Computed values

FeSe, two-dimensional crystal by SevenNet-0 (machine-learned potential) (remark: without LO-TO splitting) => highest zone-center phonon 291 cm⁻¹
ordered Rb₀.₅Na₀.₅PbBr₃ (P4/mmm) by SevenNet-l3i5 (machine-learned potential) (remark: without LO-TO splitting) => highest zone-center phonon 146 cm⁻¹
Sr₃PbF₈ (Pm3̄m), at the lattice parameters of Ca₃PbF₈ by GGA-PBE (remark: without LO-TO splitting) => highest zone-center phonon 396 cm⁻¹
AlGaPN (Pm) by GGA-PBEsol (remark: without LO-TO splitting) => highest zone-center phonon 665 cm⁻¹